formula; space group; system; functional; remark; result
α-quartz silica; No. 154; V(Si)–As(Si), charge 0, spin 1/2, about C1 symmetry, nucleus: Si with 4 O at 1.60 to 1.69 Å, 2.44 Å from the atom with the most spin; DFT-HSE06; the isotropic part lacks core polarization; "isotropic ²⁹Si hyperfine coupling a 9.63 MHz; axial ²⁹Si hyperfine coupling b (A∥ = a + 2b) 0.71 MHz"
gas-phase reaction RhH(PF3)4 → RhH(PF3)3 + PF3; -; -; CCSD(T)//PBE0-D3(BJ); not checked against measurements; bond dissociation enthalpy at 298 K 130.8 kJ/mol
Si(111) with one H bonded to every outermost Si atom; -; etch step (*Si)3SiH + Cl2(g) → (*Si)3SiCl + HCl(g) (Cl2 replacing H), simulation cell with a 1.15 nm² cross-section parallel to the surface; r²SCAN+rVV10; -; "Si-Cl distance at the transition state (a bond that the reaction forms) 4.51 Å; H-Cl distance at the transition state (a bond that the reaction forms) 1.45 Å; Cl-Cl distance at the transition state (a bond that the reaction breaks) 2.47 Å; Si-H distance at the transition state (a bond that the reaction breaks) 1.91 Å; lower bound on the transition state's imaginary frequency 207 cm-1"
oxidative attack of Br2 on the Ge–Te bond of the GeH2(OH)–TeGeH3 cluster model of GeTe in water; -; stepwise oxidation mechanism, 3 additional explicit waters, etchant concentration 1 mol/L; ωB97M-V/SMD//B3LYP-D4; "this method missed its lab check; the vibrations don't confirm a saddle"; Gibbs energy of the second transition state relative to the separated reactants (Ge-O forms, Ge-Te breaks and Br-Br breaks, 25 °C) -41.5 kJ/mol
Ge–O bond cleavage in Ge(OH)3-OGe(OH)3 (a cluster model of GeO2) by H2SO4 in aqueous solution; -; 3 extra explicit H2O, [preassociated etchant] = 1 M, associative mechanism; r²SCAN-D4/SMD//B3LYP-D4; this method missed its lab check; "Gibbs energy barrier at 25 °C (largest rise from the reactants or any minimum reached first) 26.7 kJ/mol; log10 of the Eyring rate per bond in s⁻¹ (25 °C, 1 mol/L of preassociated etchant) 8.1"
gas-phase reaction Si(allyl)F3 → SiF3 + allyl; -; -; a collision-limit estimate on ωB97M-V//PBE0-D3(BJ); not checked against measurements; "log10 of an upper bound on the high-pressure rate constant in s⁻¹ (200 °C) -20.8; log10 of an upper bound on the high-pressure rate constant in s⁻¹ (300 °C) -13.9; log10 of an upper bound on the high-pressure rate constant in s⁻¹ (400 °C) -9.1"
unpassivated MgO(100) surface; -; reaction Mg(CH3COO)2* + 2 H* (on O) → Mg vacancy holding 2 H + Mg(CH3COO)2(g) at a top Mg atom (originally bonded to 5 O), simulation cell with a 1.41 nm² cross-section parallel to the surface; rev-vdW-DF2//r²SCAN+rVV10; "not checked against measurements; a state may be metastable"; desorption energy of the etch product 2.66 eV
initially bare bixbyite Y2O3(111), after adsorbing 1.5 HCl per nm²; -; removal of one surface atom as H2O(g), 1.94 nm² cell; RPBE//r²SCAN+rVV10; "not checked against measurements; an upper bound"; removal energy (at the easiest site found, with any ligands taken from the surface) 2.69 eV